| formula | symmetry | system | method | remark | result |
|---|---|---|---|---|---|
| NbNi3 | Pmmn | -0.8% biaxial strain in the (010) plane | r2SCAN+SOC | - | DOS near E_F (about ±0.2 eV) 0.630 states/eV per atom; strain energy per atom 2.162 meV per atom; avg. in-plane stress (+ = tension) -3.436 GPa |
| Cd4SSe3 | R3m | - | r2SCAN | - | volume per atom 28 A^3/atom |
| RbKS5 | Cm | at 1.5 GPa | r2SCAN | - | static relative permittivity 6 |
| MgLa4Cu | P4/mmm | - | HSE06 | - | calculated E_g 0.0 eV |
| Li2GeSe3 | Imm2 | - | HSE06 | - | calculated E_g 1.5 eV |
| PbN3Cl | P21/m | +2.4% uniaxial strain along [001] | PBEsol | - | volume per atom 17 A^3/atom |
| K2ThCu2S4 | C2/m | +1.5% biaxial strain in the (100) plane, other dimensions held | r2SCAN | - | strain energy per atom 3.040 meV per atom; avg. in-plane stress (+ = tension) 1.341 GPa |
| H2InBr5 | P1 | - | rVV10 | - | electron band mass 0.52 mₑ |
| BaSbBiO6 | P312 | - | r2SCAN+D3(BJ)-ATM | doubtful | harmonic average of the effective mass of holes over crystal directions 5.139 mₑ |
| NaBiS2 (sodium bismuth sulfide) | R3m | - | PET-OMAD-S (machine-learned potential) | - | volume per atom 24 A^3/atom |
| ScAl2Ga2N5 | R3m | - | HSE06 | - | mass per unit volume 4.430 g/cm^3; average nearest-neighbor distance 1.931 Å; lattice constant a 3.189 Å; unit-cell edge length c 39.37 Å; average of the 4 shortest interatomic distances from the Al site 1.925 Å |
| Zn3Cu | P6_3/mmc | - | r2SCAN | - | volume per atom 13 A^3/atom |